Calculated properties

formula	space group	case	theory	remark	substitution energy [eV]
ScNi4As2	No. 136	Sc-site Zr, 1 out of 4	r2SCAN	-	0.3
LaCu4Ga	No. 216	Cu-site Zn, 1 out of 16	LDA	doubtful: it includes the strain energy of another functional's geometry	0.2
wurtzite InP	P63mc	As substituting for P, 1 in 18	SevenNet-l3i5 (machine-learned potential)	-	-0.1
Zr3S2Te4	No. 156	Zr-site Bi (site 2 of 3), 1 out of 12	r2SCAN+D3(BJ)-ATM	-	3.7